Compound; Space group; Case; Method; Result
Ga2AlBN4; Pm; (001) in-plane biaxial strain of -1%; PBEsol; "distance from nitrogen to the furthest atom in its first coordination sphere 1.928 Å; strain component in the direction normal to (001) 0.505 %"
Ge2SiN4; Cc; -1.5% biaxial strain in the (001) plane; PBEsol; "distance from nitrogen to the furthest atom in its first coordination sphere 1.865 Å; strain component in the direction normal to (001) 0.922 %"
In2GaAl3N6; Cm; (001) in-plane biaxial strain of +1.5%; PBEsol; "distance from nitrogen to the furthest atom in its first coordination sphere 2.171 Å; strain component in the direction normal to (001) -1.256 %"
Nb7MoN8; Pmm2; (010) in-plane biaxial strain of -0.8%; PBE; "distance from nitrogen to the furthest atom in its first coordination sphere 2.229 Å; strain component in the direction normal to (010) 0.466 %"